Formula & Symmetry & Case & Functional & Result \\
\hline
CuLi7 & Fmmm & - & DFT (LDA) & density of states within about 0.2 eV of the Fermi level 0.451 states/eV per atom \\
Au2Nb2Ta & I4/mmm & with the lattice vectors of Nb2VAu2 & DFT-r2SCAN & density of states within about 0.2 eV of the Fermi level 0.638 states/eV per atom; shear modulus (Hill average) 78.28 GPa; Young's modulus (Hill average) 211.9 GPa; elastic constant C11 316.1 GPa; elastic constant C12 227.8 GPa; elastic constant C13 190.4 GPa \\